Calculated properties

Within DFT-PBEsol, monoclinic potassium sodium thorium oxide K2Na2ThO4 [C2/m] is found to have a shear modulus (Hill average) of 23.77 GPa, a Young's modulus (Hill average) of 60.62 GPa, a Poisson's ratio (Hill average) of 0.275, a longitudinal speed of sound in a polycrystal of 4.262 km/s and a transverse speed of sound in a polycrystal of 2.374 km/s. Within DFT-PBEsol, hexagonal intermetallic ScZrIn [P63/mmc] is found to have a shear modulus (Hill average) of 45.32 GPa, a Young's modulus (Hill average) of 116.3 GPa, an elastic constant C11 of 149.8 GPa, an elastic constant C12 of 78.28 GPa, an elastic constant C13 of 47.57 GPa and an elastic constant C33 of 159.4 GPa. monoclinic ordered Cd0.5Mg0.375Zn0.125S0.25Te0.75 [Cm] was studied in PET-OMat-S (machine-learned potential), where its shear modulus (Hill average) equals 14.56 GPa, its Young's modulus (Hill average) equals 38.77 GPa, its highest zone-centre vibration of the computed cell equals 273.1 cm⁻¹, its energy of mixing from Cd2Zn2STe3 and Cd2Mg2STe3 in the P3m1 structure equals -19.15 meV/atom, its Poisson's ratio (Hill average) equals 0.331 and its longitudinal speed of sound in a polycrystal equals 3.532 km/s. Within MACE-MPA-0 (machine-learned potential), rhombohedral ordered SrPbSTe0.25Se0.75 [R3m] is found to have a shear modulus (Hill average) of 24.59 GPa, a Young's modulus (Hill average) of 61.56 GPa, an elastic constant C11 of 72.69 GPa, an elastic constant C12 of 22.13 GPa, an elastic constant C13 of 29.05 GPa and an elastic constant C33 of 66.13 GPa. Within PET-MAD-S 1.6 (machine-learned potential), rhombohedral lithium barium cadmium germanide Li2BaCd2Ge2 [R-3m] is found to have a shear modulus (Hill average) of 31.60 GPa, a Young's modulus (Hill average) of 74.42 GPa, an elastic constant C11 of 105.4 GPa, an elastic constant C12 of 22.79 GPa, an elastic constant C13 of 9.52 GPa and an elastic constant C33 of 65.03 GPa. Within PET-OMat-S (machine-learned potential), monoclinic hafnium tantalum gallium silicide Hf2Ta2GaSi [C2] is found to have a shear modulus (Hill average) of 89.43 GPa, a Young's modulus (Hill average) of 225.7 GPa, an energy of mixing from HfTaGa and HfTaSi in the Ima2 structure of 0.863 meV/atom, a Poisson's ratio (Hill average) of 0.262, a longitudinal speed of sound in a polycrystal of 4.676 km/s and a transverse speed of sound in a polycrystal of 2.655 km/s. cubic ordered Hf0.25Ti0.75NiSi [P-43m] was studied in MACE-MPA-0 (machine-learned potential), where its shear modulus (Hill average) equals 74.26 GPa, its Young's modulus (Hill average) equals 191.1 GPa, its highest zone-centre vibration of the computed cell equals 358.8 cm⁻¹, its energy of mixing from TiNiSi and HfNiSi in the F-43m structure equals 1.893 meV/atom, its Poisson's ratio (Hill average) equals 0.286 and its longitudinal speed of sound in a polycrystal equals 6.303 km/s. tetragonal copper silver gallium selenide CuAgGa2Se4 [I-4] was studied in DFT-r2SCAN, where its shear modulus (Hill average) equals 23.91 GPa, its Young's modulus (Hill average) equals 63.76 GPa, its energy of mixing from CuGaSe2 and AgGaSe2 in the I-42d structure equals 10.98 meV/atom, its Poisson's ratio (Hill average) equals 0.334, its longitudinal speed of sound in a polycrystal equals 4.144 km/s and its transverse speed of sound in a polycrystal equals 2.070 km/s. Within PET-MAD-S 1.6 (machine-learned potential), rhombohedral intermetallic SrCu3 [R-3m] is found to have a shear modulus (Hill average) of 25.70 GPa, a Young's modulus (Hill average) of 67.10 GPa, an elastic constant C11 of 137.8 GPa, an elastic constant C12 of 54.02 GPa, an elastic constant C13 of 15.72 GPa and an elastic constant C33 of 92.92 GPa. MoFe4 [P-1] was studied in CHGNet 0.3.0 (machine-learned potential), where its shear modulus (Hill average) equals 36.71 GPa, its Young's modulus (Hill average) equals 102.3 GPa, its elastic constant C11 equals 197.8 GPa, its elastic constant C12 equals 123.2 GPa, its elastic constant C13 equals 155.1 GPa and its elastic constant C33 equals 186.3 GPa. Within EAM (force field), hexagonal intermetallic CoCu3 [P-6m2] is found to have a shear modulus (Hill average) of 52.03 GPa, a Young's modulus (Hill average) of 138.8 GPa, an elastic constant C11 of 226.9 GPa, an elastic constant C12 of 121.7 GPa, an elastic constant C13 of 74.41 GPa and an elastic constant C33 of 259.4 GPa. KTlSe3 [Cmc21] was studied in PET-MAD-S 1.6+D3(BJ) (machine-learned potential), where its shear modulus (Hill average) equals 11.72 GPa, its Young's modulus (Hill average) equals 29.68 GPa, its Poisson's ratio (Hill average) equals 0.266, its longitudinal speed of sound in a polycrystal equals 2.588 km/s, its transverse speed of sound in a polycrystal equals 1.462 km/s and its elastic Debye temperature equals 157.4 K. orthorhombic Sc3Se2S [Immm] was studied in MACE-MPA-0 (machine-learned potential), where its shear modulus (Hill average) equals 43.67 GPa, its Young's modulus (Hill average) equals 110.2 GPa, its Poisson's ratio (Hill average) equals 0.262, its longitudinal speed of sound in a polycrystal equals 5.436 km/s, its transverse speed of sound in a polycrystal equals 3.087 km/s and its elastic Debye temperature equals 378.8 K. Within Stillinger-Weber (force field), orthorhombic ordered Cd0.4Hg0.6Te [Imm2] is found to have a shear modulus (Hill average) of 16.49 GPa, a Young's modulus (Hill average) of 43.80 GPa, a Poisson's ratio (Hill average) of 0.328, a longitudinal speed of sound in a polycrystal of 2.993 km/s, a transverse speed of sound in a polycrystal of 1.514 km/s and an elastic Debye temperature of 156.3 K. Within PET-MAD-S 1.6+D3(BJ) (machine-learned potential), monoclinic ordered ZnSiP0.5Sb0.5As [C2] is found to have a shear modulus (Hill average) of 43.22 GPa, a Young's modulus (Hill average) of 107.7 GPa, a highest zone-centre vibration of the computed cell of 445.1 cm⁻¹, an energy of mixing from Zn2Si2PAs3 and Zn2Si2PSb3 in the C2 structure of 13.33 meV/atom, a Poisson's ratio (Hill average) of 0.246 and a longitudinal speed of sound in a polycrystal of 5.248 km/s. orthorhombic lanthanum iron platinum boride LaFePtB2 [F222] was studied in SevenNet-l3i5 (machine-learned potential), where its shear modulus (Hill average) equals 50.18 GPa, its Young's modulus (Hill average) equals 131.3 GPa, its Poisson's ratio (Hill average) equals 0.308, its longitudinal speed of sound in a polycrystal equals 4.513 km/s, its transverse speed of sound in a polycrystal equals 2.375 km/s and its elastic Debye temperature equals 318.1 K. monoclinic calcium lanthanum indium sulfide Ca2LaInS4 [P2/m] was studied in DFT-r2SCAN, where its shear modulus (Hill average) equals 25.91 GPa, its Young's modulus (Hill average) equals 66.75 GPa, its Poisson's ratio (Hill average) equals 0.288, its longitudinal speed of sound in a polycrystal equals 4.823 km/s, its transverse speed of sound in a polycrystal equals 2.632 km/s and its elastic Debye temperature equals 296.4 K. Within DFT-r2SCAN, tetragonal Zn2PCl [I-42d] is found to have a shear modulus (Hill average) of 17.57 GPa, a Young's modulus (Hill average) of 47.16 GPa, an elastic constant C11 of 59.54 GPa, an elastic constant C12 of 44.45 GPa, an elastic constant C13 of 40.57 GPa and an elastic constant C33 of 80.93 GPa. Within SevenNet-0 (machine-learned potential), orthorhombic calcium magnesium sulfide Ca2MgS3 [Immm] is found to have a shear modulus (Hill average) of 30.85 GPa, a Young's modulus (Hill average) of 79.55 GPa, a Poisson's ratio (Hill average) of 0.289, a longitudinal speed of sound in a polycrystal of 6.360 km/s, a transverse speed of sound in a polycrystal of 3.462 km/s and an elastic Debye temperature of 413.0 K. monoclinic ordered In0.5GaAl0.5S3 [C2/c] was studied in SevenNet-l3i5+D3(BJ) (machine-learned potential), where its shear modulus (Hill average) equals 28.66 GPa, its Young's modulus (Hill average) equals 75.87 GPa, its Poisson's ratio (Hill average) equals 0.323, its longitudinal speed of sound in a polycrystal equals 5.312 km/s, its transverse speed of sound in a polycrystal equals 2.714 km/s and its elastic Debye temperature equals 332.4 K. tetragonal intermetallic Fe4CoPdNi2 [I4mm] was studied in PET-OMat-S (machine-learned potential), where its shear modulus (Hill average) equals 68.39 GPa, its Young's modulus (Hill average) equals 179.8 GPa, its elastic constant C11 equals 192.6 GPa, its elastic constant C12 equals 125.5 GPa, its elastic constant C13 equals 148.7 GPa and its elastic constant C33 equals 255.5 GPa. Within PET-OMat-S (machine-learned potential), Ba2VS4 [P21/m] is found to have a shear modulus (Hill average) of 12.08 GPa, a Young's modulus (Hill average) of 31.55 GPa, a Poisson's ratio (Hill average) of 0.306, a longitudinal speed of sound in a polycrystal of 3.380 km/s, a transverse speed of sound in a polycrystal of 1.788 km/s and an elastic Debye temperature of 194.8 K. CdZn2S2Te [Imm2] was studied in MACE-MPA-0 (machine-learned potential), where its shear modulus (Hill average) equals 20.66 GPa, its Young's modulus (Hill average) equals 54.68 GPa and its Poisson's ratio (Hill average) equals 0.323. tetragonal aluminum iron nickel carbide AlFeNi2C [P4/mmm] was studied in SevenNet-l3i5 (machine-learned potential), where its shear modulus (Hill average) equals 72.94 GPa, its Young's modulus (Hill average) equals 197.4 GPa, its elastic constant C11 equals 385.3 GPa, its elastic constant C12 equals 101.7 GPa, its elastic constant C13 equals 142.9 GPa and its elastic constant C33 equals 500.1 GPa. Within PET-OMat-S (machine-learned potential), trigonal strontium manganese nickel oxide Sr3MnNi2O9 [P-3m1] is found to have a shear modulus (Hill average) of 49.48 GPa, a Young's modulus (Hill average) of 129.5 GPa, a highest zone-centre vibration of the computed cell of 599.9 cm⁻¹, a Poisson's ratio (Hill average) of 0.308, a longitudinal speed of sound in a polycrystal of 5.765 km/s and a transverse speed of sound in a polycrystal of 3.036 km/s. Within MACE-MPA-0 (machine-learned potential), cubic strontium rhodium arsenide SrRhAs [P213] is found to have a shear modulus (Hill average) of 10.18 GPa, a Young's modulus (Hill average) of 29.21 GPa, an elastic constant C11 of 78.49 GPa, an elastic constant C12 of 72.34 GPa, an elastic constant C44 of 21.35 GPa and a Poisson's ratio (Hill average) of 0.435. Within MACE-MPA-0 (machine-learned potential), tetragonal molybdenum nickel silicide MoNi2Si2 [P4/mbm] is found to have a shear modulus (Hill average) of 92.75 GPa, a Young's modulus (Hill average) of 249.0 GPa, an elastic constant C11 of 437.0 GPa, an elastic constant C12 of 188.4 GPa, an elastic constant C13 of 196.2 GPa and an elastic constant C33 of 345.1 GPa. Within PET-MAD-S 1.6 (machine-learned potential), tetragonal intermetallic CaAuBi2 [P4/nmm] is found to have a shear modulus (Hill average) of 16.10 GPa, a Young's modulus (Hill average) of 43.51 GPa, an elastic constant C11 of 75.60 GPa, an elastic constant C12 of 38.95 GPa, an elastic constant C13 of 36.75 GPa and an elastic constant C33 of 63.93 GPa. monoclinic intermetallic V5Cu [P2/m] was studied in PET-OMAD-S (machine-learned potential), where its shear modulus (Hill average) equals 47.07 GPa, its Young's modulus (Hill average) equals 129.3 GPa, its Poisson's ratio (Hill average) equals 0.374, its longitudinal speed of sound in a polycrystal equals 5.793 km/s, its transverse speed of sound in a polycrystal equals 2.603 km/s and its elastic Debye temperature equals 374.8 K. Within MACE-MPA-0 (machine-learned potential), tetragonal intermetallic Sr2AgAu5Ga8 [I4mm] is found to have a shear modulus (Hill average) of 15.15 GPa, a Young's modulus (Hill average) of 42.04 GPa, a highest zone-centre vibration of the computed cell of 164.6 cm⁻¹, an energy of mixing from SrAg3Ga4 and SrAu3Ga4 in the P4/mmm structure of -1.236 meV/atom, a Poisson's ratio (Hill average) of 0.387 and a longitudinal speed of sound in a polycrystal of 3.058 km/s. Within DFT-r2SCAN, AlSb [F-43m] is found to have a shear modulus (Hill average) of 32.49 GPa, a Young's modulus (Hill average) of 81.62 GPa, an elastic constant C11 of 86.09 GPa, an elastic constant C12 of 40.55 GPa, an elastic constant C44 of 41.24 GPa and a highest zone-centre vibration of the computed cell of 342.8 cm⁻¹. When it is measured, the shear modulus is 32.5 GPa (isotropic average), the Young's modulus is 83 GPa (polycrystal, 298 K), the C11 is 87.7 GPa (cubic), the C12 is 44.2 GPa (300 K) and the C44 is 41.55 GPa (sphalerite, 300 K, ultrasonic wave propagation). Within PET-OMat-S (machine-learned potential), monoclinic titanium molybdenum carbide Ti3MoC4 [C2/m] is found to have a shear modulus (Hill average) of 183.3 GPa, a Young's modulus (Hill average) of 449.5 GPa, a Poisson's ratio (Hill average) of 0.226, a longitudinal speed of sound in a polycrystal of 9.394 km/s, a transverse speed of sound in a polycrystal of 5.590 km/s and an elastic Debye temperature of 850.3 K.